compound; space group; system; method; E_vac − EF [eV]
K2In7; P-3m1; (0001) surface; r2SCAN; 2.59